Computed values

crystal; space group; theory; average nearest-neighbor distance at the 5-coordinate Sc site [Å]
ScAl₃O₆; Pm; DFT (PBE); 2.028